| Formula | Symmetry | Method | Remark | Formation energy from the elements [eV per atom] |
|---|---|---|---|---|
| Mg3Mn2FePt6 | Cmmm | DFT-r2SCAN | not the ground state | -0.73 |
| HfAgPtPd | Pmmm | DFT-PBEsol | - | -0.56 |